Computed values

(110) MgSO₄ surface in No. 141, slab thickness = 11.6 Å by DFT (PBEsol) => electron affinity 2.7 eV
(110) BaTa₂O₆ surface in No. 12, slab thickness = 14.3 Å by DFT-LDA => electron affinity 2.6 eV
(100) Rb₂BaSn₂Se₄ surface in No. 12, slab thickness = 8.1 Å by DFT (r2SCAN) => electron affinity 3.2 eV
Ga3PAs2 in C2, (100) surface, 11.8 Å film by DFT (r2SCAN) => electron affinity 4.0 eV